With SevenNet-l3i5 (machine-learned potential), we obtain for Cd substituting for In (site 3 of 3) in Sr2AuIn3 (Cm) (1 in 12) an energy of substitution of 0.1 eV.